r2SCAN+rVV10 predicts that Pm-3m KMgF3(100) on R-3m RbHoSe2(11-20) has a work of separation of 0.566 J/m², a shortest distance across of 2.18 Å and an interface dipole of -0.801 eV.

r2SCAN+rVV10 gives tetragonal SnO2(100) covered by monoclinic LuNbO4(110) a work of separation of 1.51 J/m², a shortest distance across of 2.05 Å and an interface dipole of -1.83 eV.

r2SCAN+rVV10 gives cubic OsSi(110) covered by cubic GaAs(110) a work of separation of 1.79 J/m², a shortest distance across of 2.20 Å and an interface dipole of -0.984 eV.

r2SCAN+rVV10 predicts that Fm-3m SrCl2(110) on I-42d CuGaSe2(110), fit 2 has a work of separation of 0.299 J/m², a shortest distance across of 2.26 Å and an interface dipole of -1.28 eV.

r2SCAN+rVV10 predicts that tetragonal ZrSiO4(100) covered by tetragonal HfGeO4(112) has a work of separation of 2.00 J/m², a shortest distance across of 1.82 Å and an interface dipole of 0.0935 eV.

r2SCAN+rVV10 gives tetragonal InBi(102) covered by cubic K(110), lattice match 2 a work of separation of 0.964 J/m², a shortest distance across of 3.32 Å and a contact potential of -1.79 eV.

r2SCAN+rVV10 predicts that tetragonal CdGeAs2(101) covered by cubic SrF2(110), lattice match 2 has a work of separation of 0.430 J/m², a shortest distance across of 2.22 Å and an interface dipole of -1.08 eV.

r2SCAN+rVV10 predicts that tetragonal LiOH(001) covered by rhombohedral Ni3Se2(11-20) (remark: this method failed a lab check: work of separation) has a work of separation of 0.592 J/m².